Computed values

vacuum-separated ZrO$_{2}$ (210) slab containing 8 cation planes and constructed from the antipolar orthorhombic structure (space group Pbca), planes indexed using lattice constants 10.1, 5.3, 5.1 Å, after adsorption of 6 H$_{2}$O on each face of the 74 Å² cell
functional: one-shot HSE06 on r2SCAN+rVV10 orbitals and geometries
remark: not checked against measurements
formation energy relative to monoclinic P21/c bulk and gas-phase H$_{2}$O at 0 K: -10.5 meV per cation
parent-crystal ΔE vs. bulk monoclinic (P21/c): 54.5 meV per cation

vacuum-separated HfO$_{2}$ (011) slab containing 8 cation planes and constructed from the antipolar orthorhombic structure (space group Pbca), planes indexed using lattice constants 10.0, 5.2, 5.0 Å, after adsorption of 6 H$_{2}$O on each face of the 72 Å² cell
functional: one-shot HSE06 on r2SCAN+rVV10 orbitals and geometries
remark: not checked against measurements
formation energy relative to monoclinic P21/c bulk and gas-phase H$_{2}$O at 0 K: 34.0 meV per cation
parent-crystal ΔE vs. bulk monoclinic (P21/c): 56.9 meV per cation